DFT results

According to LDA, the (110) tetragonal GaAgS2 surface (slab thickness = 8.2 Å) has a theoretical smallest direct gap of 1.526 eV. Measurements on bulk GaAgS2 (I-42d) find a band gap of 2.64 eV (300 K, direct, absorption).